Computed values

Calculations on PtCoO2 (space group R-3m) with CHGNet 0.3.0 (machine-learned potential) (remark: without LO-TO splitting) yield a highest optical phonon frequency at Γ of 474 cm⁻¹. Experimentally, it has a highest zone-centre phonon of 728 cm⁻¹ (delafossite, A1g, highest of Raman-active modes only, Raman scattering).

Calculations on AsSeCl (space group P3m1) (+1.5% biaxial strain in the (0001) plane) with rVV10 yield a calculated direct band gap of 0.938 eV.

With PBEsol, we obtain for W2MoSi6 (space group C222) (remark: without LO-TO splitting) a highest optical phonon frequency at Γ of 422 cm⁻¹.

With PET-OMat-S (machine-learned potential), we obtain for PbGe5Si2 (space group P3m1) a second-order elastic constant C44 of 27.33 GPa, a Voigt-Reuss-Hill Poisson ratio ν_VRH of 0.265, a longitudinal sound speed in the polycrystalline material of 4.217 km/s, a polycrystalline transverse sound velocity of 2.385 km/s and a Debye temperature Θ_D from the average sound velocity of 270.1 K.

Calculations on YSc3GaN5 (space group R3m) with PET-OMat-S (machine-learned potential) yield a formation energy from the elements of -1.50 eV per atom.

Calculations on YBiO2Se (space group Cmcm) with LDA yield a volume of 17.3 A^3/atom.

Calculations on Fr2Rb6TeSe3 (space group Fmm2) with r2SCAN yield a static dielectric constant ε_0 of 6.2.

With r2SCAN, we obtain for Ca2CdO3 (space group P-3m1) (at the lattice parameters of Ca2MgO3) a nearest-neighbor distance averaged over all atoms of 2.297 Å and a mean distance d_avg of the 6 nearest atoms from the Cd site of 2.308 Å.